First-principles data

At the r2SCAN+rVV10 level, CdBeTe<sub>2</sub> [I-42d] shows a shortest Be–Te bond length of 2.46 Å and a shortest Cd–Te bond length of 2.81 Å.

At the r2SCAN level, CaAg<sub>2</sub>O<sub>4</sub> [I4<sub>1</sub>/a] shows a shortest Ag–O bond length of 2.00 Å and a shortest Ca–O bond length of 2.47 Å.

According to r2SCAN+rVV10, Sr<sub>3</sub>CaTe<sub>4</sub> [Cmmm] has a shortest Ca–Te bond length of 3.24 Å and a shortest Sr–Te bond length of 3.30 Å.

At the r2SCAN+rVV10 level, As2Te3O11 [P-1] shows a shortest As–O bond length of 1.68 Å and a shortest Te–O bond length of 1.90 Å.